{"formula": "neighbouring pair of O_Te substitutions in the same Te sublayer of a free-standing 2H-MoTe₂ monolayer", "xc": "DFT-HSE06", "remark": "not checked against measurements", "pairing energy (neutral pair from neutral constituents, > 0 is attractive) [eV]": -0.15}